## Sr2RuNbO6 (space group I4/m)
PBEsol+D3(BJ)-ATM results
density of states within about 0.2 eV of the Fermi level: 0.331 states/eV per atom
spin polarisation near the Fermi level: -71.11 %
largest spin moment on one atom: 0.568 μB

## In2TiMoO6 (space group P4/mmm)
DFT (PBE) results
elastic constant C44: 63.62 GPa